Q: What does r2SCANh give for In14CrGe6S28 (P-1)?
A: The energy of formation is -0.60 eV/atom.

Q: What does DFT (r2SCAN) give for Zn<sub>3</sub>CoSe<sub>4</sub> (P-4m2)?
A: The energy of formation is -0.71 eV/atom.

Task: estimate the DFT (r2SCAN) result for a Ta<sub>3</sub>NbNi<sub>2</sub>(001) slab (Fmm2) (spin-unpolarized).
Answer: surface energy 2.85 J/m2

Q: What does DFT (r2SCAN) give for a Na<sub>2</sub>Ba<sub>3</sub>Ca<sub>5</sub>B<sub>6</sub>N<sub>12</sub>(101) slab (P-1) (remark: may be polar)?
A: The surface energy is 0.93 J/m2.

Task: estimate the DFT (r2SCAN) result for TiV<sub>2</sub>O<sub>7</sub> (C2/c).
Answer: density 2.41 g/cm³, energy above competing phases 22 meV/atom and cohesive energy 6.12 eV/atom

Task: estimate the G₀W₀@r2SCAN result for RaBON (R3c).
Answer: theoretical band gap by G0W0 4.17 eV

Task: estimate the r2SCAN+rVV10 result for InBF4 (Pnma).
Answer: theoretical band gap 4.51 eV

Task: estimate the DFT (r2SCAN) result for a ZrFe<sub>3</sub>(01-12) slab (R-3m).
Answer: work function 3.88 eV

Task: estimate the DFT (r2SCAN) result for a Re<sub>3</sub>Co(0001) slab (P6<sub>3</sub>/mmc).
Answer: work function 5.25 eV

Task: estimate the DFT (r2SCAN) result for La<sub>2</sub>SiC (P2<sub>1</sub>/m).
Answer: net moment 0.00 μB/atom

Task: estimate the DFT (r2SCAN) result for Ti<sub>7</sub>N<sub>8</sub> (Fm-3m).
Answer: shear modulus 201 GPa and Young's modulus 482 GPa

Task: estimate the DFT (PBEsol) result for Ca<sub>2</sub>MgSi<sub>3</sub> (Pnnm).
Answer: shear modulus 40 GPa and Young's modulus 98 GPa

Q: What does DFT (r2SCAN) give for CeThO<sub>4</sub> (R-3m)?
A: The volume is 14.0 Å³/atom.

Task: estimate the DFT (r2SCAN) result for a Ni<sub>2</sub>Pt<sub>9</sub>CuZn<sub>3</sub>Al(011) slab (Pmmm).
Answer: surface energy 1.61 J/m2

Q: What does DFT (r2SCAN) give for CaB<sub>3</sub>N<sub>4</sub>H (P2<sub>1</sub>/c)?
A: The shear modulus is 41 GPa and the Young's modulus is 105 GPa.

Task: estimate the r2SCAN+U result for FeAsO<sub>4</sub>·H<sub>2</sub>O (C2/c) (element: Li).
Answer: capacity on filling it with Li 62 mAh/g

Task: estimate the r2SCAN+rVV10 result for Bi<sub>12</sub>NbO<sub>20</sub> (I23).
Answer: bulk modulus 60 GPa

Q: What does r2SCAN+rVV10 give for AlMo3Si2ON8H3 (Cm)?
A: The density is 4.88 g/cm³, the energy above competing phases is 41 meV/atom and the cohesive energy is 5.48 eV/atom.

Q: What does hybrid DFT (HSE06) give for CoGaAl<sub>2</sub> (P4<sub>2</sub>/mnm)?
A: The theoretical band gap is 0.00 eV.

Q: What does r2SCAN+rVV10 give for Pt<sub>7</sub>Te (I4/mmm)?
A: The density is 17.95 g/cm³, the energy above competing phases is 189 meV/atom, the cohesive energy is 5.57 eV/atom and the states at Fermi level is 1.44 per eV per atom.

Q: What does a learned potential give for Ba6Mg20In3 (R-3m) (pair: In Mg)?
A: The cost of the cheapest exchange of two atoms by a learned potential, in cells that it relaxed and DFT didn't is -0.03 eV and the height of the lowest other order in the smallest cells, or in any if it lies clearly below the crystal, by a learned potential, in cells that it relaxed and DFT didn't is -3 meV per atom.

Task: estimate the DFT (r2SCAN) result for MgVO<sub>2</sub> (R-3m).
Answer: net moment 0.00 μB/atom

Task: estimate the DFT (r2SCAN) result for Ti<sub>6</sub>In<sub>2</sub>Al<sub>2</sub>N<sub>3</sub> (R-3m).
Answer: net moment 0.00 μB/atom

Q: What does hybrid DFT (HSE06) give for Cu<sub>2</sub>HgGeSeS<sub>3</sub> (Cm)?
A: The theoretical least direct gap is 0.94 eV and the theoretical band gap with spin-orbit coupling is 0.93 eV.

Task: estimate the DFT (r2SCAN) result for W<sub>2</sub>GaGeSi<sub>2</sub> (Aem2).
Answer: energy of formation -0.09 eV/atom

Q: What does DFT (r2SCAN) give for Mn2C (Pnnm)?
A: The volume is 10.6 Å³/atom.

Task: estimate the DFT (r2SCAN) result for a GeSiB<sub>5</sub>(201) slab (Cm) (remark: may be polar).
Answer: surface energy 2.21 J/m2

Q: What does RPBE give for the (10-1) surface of Ni3IrO8 (P2/m) (slab: large)?
A: The adsorption energy of OH by RPBE is 1.67 eV, the adsorption energy of OOH by RPBE is 4.50 eV and the adsorption energy of OH less that of OOH by RPBE is -2.83 eV.

Task: estimate the DFT (r2SCAN) result for MoRhB<sub>4</sub> (Pmma).
Answer: theoretical band gap 0.00 eV

Q: What does r2SCAN+rVV10 give for KNaLi<sub>4</sub>Sb<sub>2</sub> (R-3m)?
A: The theoretical band gap is 1.46 eV.

Task: estimate the DFT (r2SCAN) result for Pt<sub>2</sub>SbTe<sub>3</sub> (R-3).
Answer: net moment 0.00 μB/atom

Q: What does DFT (r2SCAN) give for Hf<sub>3</sub>Co<sub>2</sub>Si<sub>3</sub> (Cmcm) (remark: the magnetic order is undecided)?
A: The net moment is 0.16 μB/atom.